DFT results

Task: estimate the r2SCAN result for YTi2Ir2 (I4/mmm).
Answer: bulk modulus K 156 GPa

Task: estimate the r2SCAN+rVV10 result for ordered Cs0.5Na2.5As (P3m1).
Answer: bulk modulus K 17 GPa